Computed values

Calculations on the reaction RhCp(CO)2(g) + 5/2 N2O(g) → Rh(s) + 3/4 CpH(g) + CO2(g) + 9/4 CO(g) + 5/2 N2(g) + 1/4 H2O(g) with r2SCAN+rVV10//rev-vdW-DF2 (remark: this method missed its lab check, putting depositions too far uphill) yield a reaction energy from total electronic energies of -4.38 eV, a Δ<sub>r</sub>G at 200 °C, p<sub>i</sub> = 1 bar for every gas of -6.87 eV, a Δ<sub>r</sub>G at 300 °C, p<sub>i</sub> = 1 bar for every gas of -7.34 eV and a Δ<sub>r</sub>G at 400 °C, p<sub>i</sub> = 1 bar for every gas of -7.81 eV. With RPBE//rev-vdW-DF2, we obtain for the reaction Co(acac)2(g) + 2 SiH3CH3(g) → CoSi2(s) + 2 C2H4(g) + 2 C2H2(g) + 4 CO(g) + 7 H2(g) (acac: acetylacetonate) (remark: this method missed its lab check, putting depositions too far uphill) a reaction energy from total electronic energies of 9.84 eV, a Δ<sub>r</sub>G at 200 °C, p<sub>i</sub> = 1 bar for every gas of 0.47 eV, a Δ<sub>r</sub>G at 300 °C, p<sub>i</sub> = 1 bar for every gas of -1.18 eV and a Δ<sub>r</sub>G at 400 °C, p<sub>i</sub> = 1 bar for every gas of -2.84 eV. With optB88-vdW//rev-vdW-DF2, we obtain for the reaction 3 CoSi(s) + Si3H8(g) → 3 CoSi2(s) + 4 H2(g) (remark: not checked against measurements) a reaction energy from total electronic energies of -1.15 eV, a Δ<sub>r</sub>G at 200 °C, p<sub>i</sub> = 1 bar for every gas of -2.61 eV, a Δ<sub>r</sub>G at 300 °C, p<sub>i</sub> = 1 bar for every gas of -2.88 eV and a Δ<sub>r</sub>G at 400 °C, p<sub>i</sub> = 1 bar for every gas of -3.16 eV. With optB88-vdW//rev-vdW-DF2, we obtain for the reaction Ru(CH2CHCH2)2(cod)(g) + 14 (CH3)2NNH2(g) → Ru(s) + 14 CH3NCH2(g) + 14 HCN(g) + 25 H2(g) (cod: 1,5-cyclooctadiene) (remark: this method missed its lab check, putting depositions too far uphill) a reaction energy from total electronic energies of 24.26 eV, a Δ<sub>r</sub>G at 200 °C, p<sub>i</sub> = 1 bar for every gas of -9.54 eV, a Δ<sub>r</sub>G at 300 °C, p<sub>i</sub> = 1 bar for every gas of -15.09 eV and a Δ<sub>r</sub>G at 400 °C, p<sub>i</sub> = 1 bar for every gas of -20.72 eV.